Calculated properties

When the (010) surface of LiCaGaN2 (P2_1/c) (3.4 Å film) is calculated with HSE06, the electron affinity is 2.3 eV. When Ti2TaCu6 (P6/mmm) is calculated with GGA-PBEsol, the density of states within about 0.4 eV of the Fermi level is 0.538 states/eV per atom. We ran MS0 on neutral H at an interstitial site in LaAgOSe (P4/nmm) (32-atom cell, from the pure elements) (remark: doubtful: it includes the strain energy of another functional's geometry) and found that its formation energy is 2.5 eV. We ran HSE06 on the (110) surface of Ta2WMn (Fm-3m) (8.8 Å film) and found that its calculated band gap is 0.0 eV. When substitutional Sc on the Ta site in Ta3W2Mo3 (R-3m) (1 in 12) is calculated with r²SCAN, the substitution energy is 1.4 eV. When La5GaSe4 (I4/m) is calculated with GGA-PBEsol, the volume is 28 Å³/atom. When BaCu2O2 (I4_1/amd) is calculated with CAM-B3LYP, the calculated widest gap near the Fermi level is 5.657 eV and the calculated gap between filled and empty levels is 5.657 eV. We ran r2SCAN+D3(BJ)-ATM on the (010) surface of Sc3Cu (Pnma) (8.7 Å film) and found that its surface energy is 1.7 J/m2. We ran r2SCAN-L on V4C2PS (P-6m2) and found that its density of states within about 0.4 eV of the Fermi level is 0.624 states/eV per atom. When CdHg2Te3 (Pmm2) is calculated with r²SCAN, the lattice constant a is 4.647 Å, the lattice constant b is 13.95 Å and the lattice constant c is 6.561 Å. We ran GGA-PBEsol on Li substituting for Ni (site 1 of 2) in Ni3Au (I4/mmm) (16.7% Li) and found that its lattice constant a is 3.597 Å, its lattice constant c is 7.470 Å, its mean distance from the doped site to its 12 nearest neighbours is 2.585 Å and its change in volume per atom is 0.129 %. When Lu4C3 (I-43d) is calculated with HSE06, the density is 10.96 g/cm³, the mean distance to the nearest neighbour is 2.362 Å, the lattice constant a is 7.640 Å and the mean distance from Lu to its 3 nearest neighbours is 2.362 Å. We ran r²SCAN on substitutional Mg on the In site (site 1 of 2) in Pt12PdIn3 (P4/mmm) (1 in 6) and found that its density of states within about 0.4 eV of the Fermi level is 0.805 states/eV per atom. When substitutional In on the Ga site in Ca5GaGe2 (I4/mcm) (1 in 4) is calculated with GGA-PBEsol, the substitution energy is -0.2 eV. When Y substituting for Ba in BaMn2Ge2 (I4/mmm) (1 in 5) is calculated with GGA-PBEsol, the lattice constant a is 4.025 Å, the lattice constant c is 11.71 Å, the mean distance from the doped site to its 8 nearest neighbours is 3.207 Å and the change in volume per atom is -5.844 %. When a neutral As vacancy (site 3 of 3) in InGa4As5 (I-4m2) (30-atom cell, from the pure elements) is calculated with MS1 (remark: doubtful: it includes the strain energy of another functional's geometry), the formation energy is 3.5 eV.